First-principles data

| Crystal | Space group | Case | Theory | Remark | Result |
|---|---|---|---|---|---|
| LaNi2In | Pmma | r2SCAN structure, axes b < a < c | hybrid DFT (HSE06) | - | ballistic conductance per area (across the (111) plane) 0.437 ×10¹⁵ S/m² |
| orthorhombic LuNiSn4 | Cmmm | at the r2SCAN equilibrium geometry, lattice constants ordered a < c < b | hybrid DFT (HSE06) | - | ballistic conductance per area (across the (111) plane) 0.443 ×10¹⁵ S/m² |
| SrHgPb | P63mc | r2SCAN structure | LAK | - | ballistic conductance per area (across the (0001) plane) 0.0605 ×10¹⁵ S/m²; ballistic conductance per area (across the (10-10) plane) 0.0736 ×10¹⁵ S/m²; ballistic conductance per area (across the (11-20) plane) 0.0733 ×10¹⁵ S/m²; ballistic conductance per area (across the (10-11) plane) 0.0709 ×10¹⁵ S/m² |
| B2 ScRh | Pm-3m | r2SCAN-relaxed structure | r2SCAN+SOC | - | ballistic conductance per area (across the (001) plane) 0.409 ×10¹⁵ S/m²; ballistic conductance per area (across the (110) plane) 0.424 ×10¹⁵ S/m²; ballistic conductance per area (across the (111) plane) 0.428 ×10¹⁵ S/m² |
| orthorhombic TaCoSi | Pnma | r2SCAN-optimized geometry with lattice parameters b < a < c | hybrid DFT (HSE06) | - | ballistic conductance per area (across the (001) plane) 0.133 ×10¹⁵ S/m²; ballistic conductance per area (across the (100) plane) 0.116 ×10¹⁵ S/m²; ballistic conductance per area (across the (010) plane) 0.172 ×10¹⁵ S/m²; ballistic conductance per area (across the (110) plane) 0.159 ×10¹⁵ S/m²; ballistic conductance per area (across the (101) plane) 0.127 ×10¹⁵ S/m²; ballistic conductance per area (across the (011) plane) 0.165 ×10¹⁵ S/m² |
| orthorhombic NaAuIn2 | Cmcm | at the r2SCAN equilibrium geometry, lattice constants ordered a < c < b | LAK | - | ballistic conductance per area (across the (111) plane) 0.417 ×10¹⁵ S/m² |
| C15 SrPt2 | - | r2SCAN-relaxed structure | DFT-PBEsol | - | ballistic conductance per area (across the (001) plane) 0.616 ×10¹⁵ S/m²; ballistic conductance per area (across the (110) plane) 0.630 ×10¹⁵ S/m²; ballistic conductance per area (across the (111) plane) 0.602 ×10¹⁵ S/m² |
| rhombohedral Li5Tl2 | R-3m | r2SCAN-relaxed structure | r2SCAN+SOC | - | ballistic conductance per area (across the (0001) plane) 0.479 ×10¹⁵ S/m²; ballistic conductance per area (across the (10-10) plane) 0.554 ×10¹⁵ S/m²; ballistic conductance per area (across the (11-20) plane) 0.544 ×10¹⁵ S/m²; ballistic conductance per area (across the (10-11) plane) 0.554 ×10¹⁵ S/m² |
| Ti5CuSb3 | P63/mcm | r2SCAN structure | r2SCAN+SOC | - | ballistic conductance per area (across the (0001) plane) 0.436 ×10¹⁵ S/m²; ballistic conductance per area (across the (10-10) plane) 0.249 ×10¹⁵ S/m²; ballistic conductance per area (across the (11-20) plane) 0.252 ×10¹⁵ S/m²; ballistic conductance per area (across the (10-11) plane) 0.388 ×10¹⁵ S/m² |
| orthorhombic TaIrSi | Pnma | r2SCAN-optimized geometry with lattice parameters b < a < c | r2SCAN+SOC | - | ballistic conductance per area (across the (111) plane) 0.152 ×10¹⁵ S/m² |
| hexagonal La5Pb3P | P6_3/mcm | r2SCAN-relaxed structure | r2SCAN+SOC | its Fermi surface is small, so slight doping could change this greatly | ballistic conductance per area (across the (0001) plane) 0.0204 ×10¹⁵ S/m²; ballistic conductance per area (across the (10-10) plane) 0.0184 ×10¹⁵ S/m²; ballistic conductance per area (across the (11-20) plane) 0.0183 ×10¹⁵ S/m²; ballistic conductance per area (across the (10-11) plane) 0.0199 ×10¹⁵ S/m² |
| hexagonal LaMg4Cu | P-62m | r2SCAN-relaxed structure | r2SCAN+SOC | - | ballistic conductance per area (across the (0001) plane) 0.578 ×10¹⁵ S/m²; ballistic conductance per area (across the (10-10) plane) 0.246 ×10¹⁵ S/m²; ballistic conductance per area (across the (11-20) plane) 0.249 ×10¹⁵ S/m²; ballistic conductance per area (across the (10-11) plane) 0.538 ×10¹⁵ S/m² |
| BaRhIn2 | Cmcm | r2SCAN structure, axes a < c < b | hybrid DFT (HSE06) | - | ballistic conductance per area (across the (001) plane) 0.381 ×10¹⁵ S/m²; ballistic conductance per area (across the (100) plane) 0.445 ×10¹⁵ S/m²; ballistic conductance per area (across the (010) plane) 0.254 ×10¹⁵ S/m²; ballistic conductance per area (across the (110) plane) 0.429 ×10¹⁵ S/m²; ballistic conductance per area (across the (101) plane) 0.422 ×10¹⁵ S/m²; ballistic conductance per area (across the (011) plane) 0.363 ×10¹⁵ S/m² |
| Pt5ZnP | P4/mmm | r2SCAN structure | r2SCAN+SOC | - | ballistic conductance per area (across the (001) plane) 0.410 ×10¹⁵ S/m²; ballistic conductance per area (across the (100) plane) 0.467 ×10¹⁵ S/m²; ballistic conductance per area (across the (110) plane) 0.474 ×10¹⁵ S/m²; ballistic conductance per area (across the (101) plane) 0.461 ×10¹⁵ S/m²; ballistic conductance per area (across the (111) plane) 0.472 ×10¹⁵ S/m² |
| cubic MgCu4In | F-43m | r2SCAN-relaxed structure | DFT (r2SCAN) | - | ballistic conductance per area (across the (001) plane) 0.846 ×10¹⁵ S/m²; ballistic conductance per area (across the (110) plane) 0.890 ×10¹⁵ S/m²; ballistic conductance per area (across the (111) plane) 0.853 ×10¹⁵ S/m² |
| tetragonal Lu2Cu2In | P4/mbm | r2SCAN-relaxed structure | hybrid DFT (HSE06) | - | ballistic conductance per area (across the (001) plane) 0.748 ×10¹⁵ S/m²; ballistic conductance per area (across the (100) plane) 0.461 ×10¹⁵ S/m²; ballistic conductance per area (across the (110) plane) 0.439 ×10¹⁵ S/m²; ballistic conductance per area (across the (101) plane) 0.745 ×10¹⁵ S/m²; ballistic conductance per area (across the (111) plane) 0.725 ×10¹⁵ S/m² |
| Ru5Si3 | Pbam | r2SCAN structure, axes c < a < b | DFT-PBEsol | - | ballistic conductance per area (across the (111) plane) 0.570 ×10¹⁵ S/m² |
| AlB2-type BaGa2 | - | r2SCAN-relaxed structure | hybrid DFT (HSE06) | - | ballistic conductance per area (across the (0001) plane) 0.118 ×10¹⁵ S/m²; ballistic conductance per area (across the (10-10) plane) 0.326 ×10¹⁵ S/m²; ballistic conductance per area (across the (11-20) plane) 0.322 ×10¹⁵ S/m²; ballistic conductance per area (across the (10-11) plane) 0.281 ×10¹⁵ S/m² |
| BaIr2In9 | P6/mmm | r2SCAN structure | hybrid DFT (HSE06) | - | ballistic conductance per area (across the (0001) plane) 0.209 ×10¹⁵ S/m²; ballistic conductance per area (across the (10-10) plane) 0.154 ×10¹⁵ S/m²; ballistic conductance per area (across the (11-20) plane) 0.154 ×10¹⁵ S/m²; ballistic conductance per area (across the (10-11) plane) 0.197 ×10¹⁵ S/m² |
| orthorhombic K2SnBi | Pbcm | r2SCAN-relaxed structure, c < a < b | r2SCAN+SOC | without dispersion, so weakly bound layers or chains may lie too far apart | ballistic conductance per area (across the (001) plane) 0.133 ×10¹⁵ S/m²; ballistic conductance per area (across the (100) plane) 0.0176 ×10¹⁵ S/m²; ballistic conductance per area (across the (010) plane) 0.0153 ×10¹⁵ S/m²; ballistic conductance per area (across the (110) plane) 0.0185 ×10¹⁵ S/m²; ballistic conductance per area (across the (101) plane) 0.0983 ×10¹⁵ S/m²; ballistic conductance per area (across the (011) plane) 0.121 ×10¹⁵ S/m² |
| gamma2′-AuCd | - | - | LAK | not checked against measurements | ballistic conductance per area (across the (001) plane) 0.781 ×10¹⁵ S/m²; ballistic conductance per area (across the (100) plane) 0.817 ×10¹⁵ S/m²; ballistic conductance per area (across the (010) plane) 0.807 ×10¹⁵ S/m²; ballistic conductance per area (across the (110) plane) 0.810 ×10¹⁵ S/m²; ballistic conductance per area (across the (101) plane) 0.813 ×10¹⁵ S/m²; ballistic conductance per area (across the (011) plane) 0.792 ×10¹⁵ S/m² |
| hexagonal LuPdSn | P-62m | r2SCAN-relaxed structure | r2SCAN+SOC | - | ballistic conductance per area (across the (0001) plane) 0.511 ×10¹⁵ S/m²; ballistic conductance per area (across the (10-10) plane) 0.204 ×10¹⁵ S/m²; ballistic conductance per area (across the (11-20) plane) 0.198 ×10¹⁵ S/m²; ballistic conductance per area (across the (10-11) plane) 0.461 ×10¹⁵ S/m² |
| hexagonal LaNi4B | P6/mmm | r2SCAN-relaxed structure | r2SCAN+SOC | - | ballistic conductance per area (across the (0001) plane) 0.658 ×10¹⁵ S/m²; ballistic conductance per area (across the (10-10) plane) 0.297 ×10¹⁵ S/m²; ballistic conductance per area (across the (11-20) plane) 0.298 ×10¹⁵ S/m²; ballistic conductance per area (across the (10-11) plane) 0.446 ×10¹⁵ S/m² |
| TiNiSi-type ScRuSi | - | - | r2SCAN+SOC | not checked against measurements | ballistic conductance per area (across the (111) plane) 0.592 ×10¹⁵ S/m²; ballistic conductance per area (mean over all planes) 0.535 ×10¹⁵ S/m² |
| KHg2 | Imma | r2SCAN structure, axes a < b < c | LAK | - | ballistic conductance per area (across the (001) plane) 0.377 ×10¹⁵ S/m²; ballistic conductance per area (across the (100) plane) 0.410 ×10¹⁵ S/m²; ballistic conductance per area (across the (010) plane) 0.452 ×10¹⁵ S/m²; ballistic conductance per area (across the (110) plane) 0.424 ×10¹⁵ S/m²; ballistic conductance per area (across the (101) plane) 0.394 ×10¹⁵ S/m²; ballistic conductance per area (across the (011) plane) 0.401 ×10¹⁵ S/m² |
| cubic CuBe | Pm-3m | - | r2SCAN+SOC | not checked against measurements | ballistic conductance per area (across the (001) plane) 1.14 ×10¹⁵ S/m²; ballistic conductance per area (across the (110) plane) 1.16 ×10¹⁵ S/m²; ballistic conductance per area (across the (111) plane) 1.23 ×10¹⁵ S/m²; ballistic conductance per area (mean over all planes) 1.18 ×10¹⁵ S/m² |
| HfCo3B2 | P6/mmm | r2SCAN structure | hybrid DFT (HSE06) | the lattice has imaginary phonons at 295 K in one or more functionals | ballistic conductance per area (across the (0001) plane) 0.912 ×10¹⁵ S/m²; ballistic conductance per area (across the (10-10) plane) 0.328 ×10¹⁵ S/m²; ballistic conductance per area (across the (11-20) plane) 0.327 ×10¹⁵ S/m²; ballistic conductance per area (across the (10-11) plane) 0.792 ×10¹⁵ S/m² |
| orthorhombic CaAuCd | Pnma | r2SCAN-optimized geometry with lattice parameters b < a < c | DFT (r2SCAN) | - | ballistic conductance per area (across the (111) plane) 0.476 ×10¹⁵ S/m² |
| tetragonal Pd5GaP | P4/mmm | r2SCAN-relaxed structure | hybrid DFT (HSE06) | the lattice has imaginary phonons at 295 K in one or more functionals | ballistic conductance per area (across the (001) plane) 0.227 ×10¹⁵ S/m²; ballistic conductance per area (across the (100) plane) 0.178 ×10¹⁵ S/m²; ballistic conductance per area (across the (110) plane) 0.186 ×10¹⁵ S/m²; ballistic conductance per area (across the (101) plane) 0.188 ×10¹⁵ S/m²; ballistic conductance per area (across the (111) plane) 0.184 ×10¹⁵ S/m² |
| BaPd2As2 | P4/mmm | r2SCAN structure | hybrid DFT (HSE06) | - | ballistic conductance per area (across the (001) plane) 0.267 ×10¹⁵ S/m²; ballistic conductance per area (across the (100) plane) 0.312 ×10¹⁵ S/m²; ballistic conductance per area (across the (110) plane) 0.387 ×10¹⁵ S/m²; ballistic conductance per area (across the (101) plane) 0.325 ×10¹⁵ S/m²; ballistic conductance per area (across the (111) plane) 0.363 ×10¹⁵ S/m² |
| rutile NbO2 | - | r2SCAN-relaxed structure | r2SCAN+SOC | the lattice has imaginary phonons at 295 K in one or more functionals | ballistic conductance per area (across the (001) plane) 0.926 ×10¹⁵ S/m²; ballistic conductance per area (across the (100) plane) 0.440 ×10¹⁵ S/m²; ballistic conductance per area (across the (110) plane) 0.423 ×10¹⁵ S/m²; ballistic conductance per area (across the (101) plane) 0.857 ×10¹⁵ S/m²; ballistic conductance per area (across the (111) plane) 0.807 ×10¹⁵ S/m² |
| cubic LiMgAuSn | F-43m | r2SCAN-relaxed structure | LAK | the lattice has imaginary phonons at 295 K in one or more functionals | ballistic conductance per area (across the (001) plane) 0.224 ×10¹⁵ S/m²; ballistic conductance per area (across the (110) plane) 0.227 ×10¹⁵ S/m²; ballistic conductance per area (across the (111) plane) 0.235 ×10¹⁵ S/m² |